{"formula": "tetragonal hafnium oxide(1 0 0) surface", "case": "3.5 Å film", "xc": "PBE", "VBM depth below vacuum [eV]": 5.94}
{"formula": "In3P2Sb(11-20) surface", "sg": "P3m1, #156", "case": "4.4 Å film", "xc": "PBE", "VBM depth below vacuum [eV]": 5.18}